Calculations on the Ga(2p) photoemission peak of cubic Ga3AlP4 (gallium aluminum phosphide) [No. 215] (reference: gallium, in space group 64) with DFT-r2SCAN yield a core-electron binding energy (CEBE) measured from the VB top of 1116.36 eV, a core-level binding energy shift of -0.04 eV, a core-level shift in the initial-state approximation of -0.72 eV and a screening contribution to ΔE_B of 0.68 eV.

With DFT-r2SCAN, we obtain for wurtzite AsB [No. 186] (T = 600 K) a κ_L of 340 W/mK, a monoisotopic lattice thermal conductivity of 350 W/mK, a phonon thermal conductivity for a grain size of 100 nm of 83 W/mK, a phonon thermal diffusivity D_ph of 120 mm²/s, an isochoric heat capacity per unit volume of 2.71 MJ/(m³ K) and a heat-capacity-weighted anharmonic linewidth-to-frequency ratio in percent of 0.12.

Calculations on monoclinic AuCuS3Se [No. 11] with DFT-r2SCAN yield a static dielectric constant ε_0 of 13.3.

Calculations on tetragonal Cs3MnH5 (cesium manganese hydride) [No. 140] with DFT-r2SCAN yield a % change in a per 1% change in cell volume of 0.38 and a percent change in lattice parameter c per 1% change in volume of 0.24.